Computed values

Task: estimate the r2SCAN on HSE06 geometries result for a complex of H at an interstitial site and La-site Zr in hexagonal La2O3 (charge +1, spin 1/2, about C1 symmetry, nucleus: La with 7 O at 2.35 to 2.73 Å, 3.44 Å from the atom with the most spin) (remark: hardly checked against measurements for such a metal; this charge is never the stable one; the isotropic part lacks core polarization).
Answer: isotropic part of the ¹³⁹La hyperfine tensor 54.3 MHz and b(¹³⁹La) (A∥ = a_iso + 2b) 4.68 MHz